With r²SCAN+rVV10, we obtain for the (001) face of silicon(IV) sulfide (SiS<sub>2</sub>) [P2<sub>1</sub>/c] (terminated by 2 S, with S beneath) a surface energy γ of 0.09 J/m2.

Calculations on the Na<sub>3</sub>Sr<sub>3</sub>GaP<sub>4</sub>(10-10) surface [P6<sub>3</sub>mc] (Sr-terminated, with 2 Na beneath) with r²SCAN+rVV10 yield a surface energy γ of 0.63 J/m2.

Calculations on the (110) face of elemental manganese (Mn) [P4<sub>1</sub>32] (terminated by a half layer of Mn, with Mn beneath) with DFT (r2SCAN) yield a surface energy γ of 1.84 J/m2.

Calculations on the Ca<sub>2</sub>Hf<sub>3</sub>O<sub>8</sub>(31-1) surface [C2/m] (O-terminated, with O and HfO beneath) with DFT (r2SCAN) yield a surface energy γ of 0.98 J/m2.

Calculations on the Sr<sub>3</sub>Zn<sub>3</sub>In(100) surface [Cmcm] (Sr<sub>3</sub>Zn<sub>3</sub>In-terminated, with Sr<sub>3</sub>Zn<sub>3</sub>In beneath) with DFT (r2SCAN) yield a surface energy γ of 0.70 J/m2.

Calculations on the YAuSn(10-10) surface [P6<sub>3</sub>mc] (terminated by a half layer of Y, with AuSn beneath) with DFT (r2SCAN) yield a surface energy γ of 1.36 J/m2.

With r²SCAN+rVV10, we obtain for the CdBeTe<sub>2</sub>(102) surface [I-42d] (Te-terminated, with Cd<sub>2</sub>Be<sub>2</sub>Te<sub>2</sub> beneath) a surface energy γ of 0.45 J/m2.

Calculations on the SrCu<sub>4</sub>S<sub>3</sub>(100) surface [Cmcm] (SrCu<sub>4</sub>S<sub>3</sub>-terminated, with SrCu<sub>4</sub>S<sub>3</sub> beneath) with DFT (r2SCAN) yield a surface energy γ of 0.63 J/m2.

Calculations on the TlCuHfSe<sub>3</sub>(011) surface [Cmcm] (Cu-terminated, with Se beneath) with DFT (r2SCAN) yield a surface energy γ of 0.35 J/m2.

With DFT (r2SCAN), we obtain for the (0001) surface of LaNiP [P63/mmc] (ending in half a plane of La over NiP) a surface energy γ of 1.49 J/m2.

Calculations on the (001) surface of BaSr2TiO5 [Immm] (ending in Sr over 2 O) with DFT (r2SCAN) yield a surface energy γ of 1.09 J/m2.

Calculations on the (001) surface of Ba3Pd2Sb4 [C2/m] (ending in Sb over Ba) with r²SCAN+rVV10 yield a surface energy γ of 0.73 J/m2.